{"formula": "CaMgYWO6", "sg": "No. 8", "xc": "HSE", "density of states within about 0.2 eV of the Fermi energy [states/eV per atom]": 0.237}
{"formula": "Zr3S4Te2", "sg": "No. 156", "xc": "DFT-LDA", "remark": "doubtful: it includes the strain energy of another functional's geometry", "E_f [eV atom⁻¹]": -1.4}
{"formula": "In2IClBr4", "sg": "P1", "xc": "GW (G0W0 from PBE)", "calculated lowest direct bandgap [eV]": 3.954}
{"formula": "CaNiSn3", "sg": "No. 107", "xc": "HSE", "calculated bandgap energy [eV]": 0.0}
{"formula": "Zr3V2CN4", "sg": "P3m1", "xc": "HSE", "density of states within about 0.2 eV of the Fermi energy [states/eV per atom]": 0.165, "spin polarization near the Fermi level [%]": 34.18, "maximum local spin moment [Bohr magnetons]": 0.842}
{"formula": "Pd3Pt5In4", "sg": "P-1", "xc": "SevenNet-0 (machine-learned potential)", "isotropic shear modulus μ (Hill approximation) [GPa]": 30.19, "modulus of elasticity (Hill average) [GPa]": 85.08, "maximum zone-centre vibrational frequency of the computational cell [1/cm]": 164.1, "mixing enthalpy with respect to C2/m Pd2In and C2/m Pt2In [meV/atom]": -18.91, "VRH Poisson's ratio": 0.409, "longitudinal wave velocity of the polycrystalline aggregate [km/s]": 3.727}
{"formula": "AlIn3N4", "sg": "Pm-3m", "xc": "GGA-PBEsol", "volume per atom [Å3/atom]": 12}
{"formula": "Lu3AsS2", "sg": "No. 164", "xc": "HSE", "remark": "doubtful: it includes the strain energy of another functional's geometry", "E_f [eV atom⁻¹]": -1.9}
{"formula": "Mg2RuInGa2", "sg": "C2/m", "xc": "r²SCAN", "average distance from Ga to its 12 nearest neighbors [angstrom]": 2.903, "average distance from In to its 12 nearest neighbors [angstrom]": 2.920}
{"formula": "CdZnO2", "sg": "P-4m2", "case": "on the lattice of MgZnO2", "xc": "DFT-LDA", "remark": "doubtful: the gap is so narrow that the bands may be crossed or inverted", "calculated bandgap energy [eV]": 0.0}
{"formula": "CoNiAgIr", "sg": "No. 25", "xc": "SevenNet-l3i5 (machine-learned potential)", "lowest q = 0 optical phonon frequency ν_opt (minus sign if imaginary) [1/cm]": 62.81}
{"formula": "ZrIr2Zn", "sg": "No. 123", "case": "-0.75% biaxial strain in the (110) plane", "xc": "GGA-PBEsol", "remark": "without LO-TO splitting", "highest Γ-point phonon frequency [1/cm]": 232}
{"formula": "Ba4MgSe5", "sg": "No. 166", "xc": "DFT-LDA", "E_f [eV atom⁻¹]": -2.0}
{"formula": "D019 YMg3", "xc": "r²SCAN", "density of states within about 0.2 eV of the Fermi energy [states/eV per atom]": 0.755, "isotropic shear modulus μ (Hill approximation) [GPa]": 21.26, "modulus of elasticity (Hill average) [GPa]": 54.79, "stiffness matrix element C11 [GPa]": 69.87, "stiffness matrix element C12 [GPa]": 38.62, "stiffness matrix element C13 [GPa]": 20.15}
{"formula": "PbCdSnS3", "sg": "P3m1", "case": "+0.75% biaxial strain in the (0001) plane", "xc": "GGA-PBEsol", "remark": "without LO-TO splitting", "highest Γ-point phonon frequency [1/cm]": 239}
{"formula": "ZnNi2In", "sg": "No. 194", "xc": "r2SCAN+rVV10", "density of states within about 0.2 eV of the Fermi energy [states/eV per atom]": 0.540}
{"formula": "ScInO3", "sg": "Pnma", "xc": "GGA-PBEsol", "B0 [GPa]": 158}
{"formula": "Ni2Zn2Ge", "sg": "No. 164", "xc": "HSE", "B0 [GPa]": 130}
{"formula": "ScAlO3", "sg": "R3c", "xc": "r²SCAN", "remark": "doubtful", "conduction-band effective mass [m₀]": 2.71}
{"formula": "MnPd2", "sg": "No. 12", "xc": "r²SCAN", "remark": "not the ground state", "volume per atom [Å3/atom]": 15}
{"formula": "WPt2", "sg": "No. 71", "case": "+3% biaxial strain in the (001) plane, other dimensions held", "xc": "r²SCAN", "remark": "without LO-TO splitting", "highest Γ-point phonon frequency [1/cm]": 176}
{"formula": "AlN", "case": "+3.38% shear strain between [0001] and [11-20]", "xc": "GGA-PBEsol", "calculated lowest direct bandgap [eV]": 4.056, "measured": "unstrained AlN (wurtzite, P63mc): band gap = 6.2 eV (300 K, direct)"}
{"formula": "B2PAs", "sg": "No. 115", "case": "at 4 GPa", "xc": "r²SCAN", "lowest q = 0 optical phonon frequency ν_opt (minus sign if imaginary) [1/cm]": 260.6, "mean electronic dielectric constant ε∞": 9.039, "n∞ (orientational average)": 3.006}
{"formula": "B7N5Sb2", "sg": "No. 119", "xc": "r²SCAN", "density of states within about 0.4 eV of the Fermi energy [states/eV per atom]": 0.156}